Computed values

Q: What does r2SCAN+rVV10 give for the reaction Al (adatom) + Ga (top layer) → Al (top layer) + Ga (adatom) (incorporation of an adatom) on GaSb(110) clean surface (surface supercell of 1.58 nm²)?
A: The Bader charge of the Al atom (as an adatom) is 0.86 e and the Bader charge of the Al atom (in the top layer) is 1.48 e.

Task: estimate the r2SCAN+rVV10 result for a top Al atom (originally bonded to 3 O and 3 F) carrying 3 NH2 (the surface has 3 F fewer) on fluorinated α-Al₂O₃(0001) with 15.3 F/nm² (cell area 1.37 nm²).
Answer: Bader charge of the Al atom 2.56 e, total Bader charge of the ligands -2.42 e, outward displacement of the Al atom 0.16 Å, length of the Al atom's shortest bond to the surface 2.00 Å and number of the Al atom's remaining bonds to the surface 3

Q: What does DFT-r2SCAN give for aluminum on the lanthanum site (Al_La) in C-type La₂O₃ (at the 24d position, 6 × O at ⟨d⟩ = 2.45 Å) (remark: this charge state isn't settled)?
A: The Bader charge of the Al atom (defect charge +3) is 2.57 e.